N12 gives PbS<sub>2</sub> (space group I4/mcm, tetragonal) (remark: doubtful: the gap is so narrow that the bands may be crossed or inverted) a theoretical electronic band gap of 0.1 eV. MGGAC predicts that AlN (+2% strain along [0001], no Poisson relaxation) has a theoretical electronic band gap of 5.4 eV. Experiment gives unstrained AlN (2H, P63mc) a band gap of 6.2 eV (300 K).